trigonal Cr3NiSb4 [No. 164] by LAK → D(E) averaged from about 0.2 eV below to about 0.2 eV above E_F 0.314 states/eV per atom, spin polarization P close to the Fermi level 64.11 %, maximum atom-resolved spin moment 3.531 μB
trigonal GeSnS3Se [No. 156], with the lattice vectors of ZrSnS3Se by rVV10 → mean nearest-neighbour (NN) spacing 2.610 Å, ⟨d⟩ from the Ge site to its 6 NNs 2.602 Å
MnS [Fm-3m], at 2 GPa by DFT-r2SCAN → D(E) averaged from about 0.2 eV below to about 0.2 eV above E_F 0.366 states/eV per atom, avg. Fermi velocity v_F 6.621 10⁵ m/s, spin polarization P close to the Fermi level 12.66 %, maximum atom-resolved spin moment 4.212 μB [lab value: MnS (α, Fm-3m) at ambient pressure: ordered moment 5 μB (for Mn, 4.2 K)]
monoclinic Mo3ReS5Se3 [No. 6], uniaxial strain ∥ [010]: +2% by PBE+D3(BJ) (remark: doubtful) → D(E) averaged from about 0.4 eV below to about 0.4 eV above E_F 0.282 states/eV per atom
rhombohedral AlB3N4 [No. 160] by HSE06+D3(BJ) → computed band gap E_g 4.23 eV
trigonal CaBe2CS [No. 156] by SevenNet-l3i5 (machine-learned potential) (remark: without LO-TO splitting) → ω_max(Γ) 837 cm^-1
cubic Pt2ZnSn [No. 216], under 8 GPa by DFT-PBEsol → atomic volume 15.6 Å3/atom
rhombohedral NaYSe2 [No. 166] by DFT-PBE (remark: without LO-TO splitting) → ω_max(Γ) 213 cm^-1